Within HSE06-D3(BJ)//r2SCAN+rVV10, the reaction P(SiH3)3(g) → P(SiH3)2* + SiH3* (dissociative adsorption) at two bonded surface atoms (bare Si and bare Si) on otherwise hydrogen-terminated Si(110) surface (1.25 nm² surface cell) (remark: r2SCAN+rVV10 missed its lab check on barriers) is found to have a barrier height referenced to the adsorbed state of 0.18 eV, an apparent barrier referenced to separated reactants of -1.36 eV and an activation energy for the back reaction of 1.15 eV.
The reaction O-H* + MoOCl4 → O-MoOCl3* + HCl at a full inhibitor layer of bis(dimethylamino)dimethylsilane (bound by SiMe2(NMe2)2 + H* → SiC4H12N* + C2H7N; 2.1 per nm²), less one molecule per cell, on amorphous SiO₂ film surface with an areal OH density of 4.1/nm² (1.45 nm² supercell) was studied in optB88-vdW//r2SCAN+rVV10 (remark: not checked against measurements; one patch of a glass that a learned potential made; the adsorbed precursor is ionized, so this holds only at about one per cell; the reference layer relaxed to a lower form; the slab has a lower form), where its surface reaction barrier starting from the adsorbed state equals 1.07 eV.
Within r2SCAN+rVV10, the reaction N-H* + HfCp2Cl2 → N-Hf(C5H5)2Cl* + HCl (HfCp2Cl2 = dichlorobis(cyclopentadienyl)hafnium) on a-Si₃N₄ with 4.3 NH₂/nm² and 4.3 NH/nm² (1.16 nm² supercell) (remark: this method missed its lab check on barriers; its edge-sharing tetrahedra may be unusually reactive; one patch of a glass that a learned potential made; the adsorbed and transition states count from slightly different forms of the surface; the slab has a lower form) is found to have a surface reaction barrier starting from the adsorbed state of 0.95 eV.
Within RPBE//r2SCAN+rVV10, the etch step (*Ge)(*GeH)(*Si)Si(OH) + HBr(g) → (*Ge)(*GeH)SiBr(OH) + *SiH (HBr breaking the Si-Si back bond) on Si₀.₅Ge₀.₅(100) with Si–OH and Ge–H on every dimer, alternating between the two sides of the row (attack on the 2.36 Å bond of Si, initial distances to O, Si, Ge and Ge of 1.66, 2.36, 2.40 and 2.47 Å respectively, 1.22 nm² slab cell) (remark: r2SCAN+rVV10 missed its lab check on barriers; a lower path may exist; one random arrangement of the alloy; other bonds change too) is found to have an E_act (adsorbed reactants → TS) of 1.30 eV, a ΔE‡ measured from the separated reactants of 1.21 eV and an energy barrier for the reverse reaction of 1.32 eV.